Computed values

We ran LAK on r2SCAN geometries on an In atom (bonded to 6 O; 3.89 Å from the defect) at an O vacancy (charge +2; the missing O was bonded to 1 Ga and 3 Zn; nearest metals Zn at 2.4 Å, Zn at 2.5 Å, Zn at 2.6 Å, Ga at 2.7 Å and In at 3.1 Å) in amorphous phase of In-Ga-Zn-O with 3:2:1 cation stoichiometry (remark: such values missed their lab check, which had only other elements; a learned potential made the glass) and found that its C_Q (e²qQ/h) of ¹¹⁵In is 215 MHz.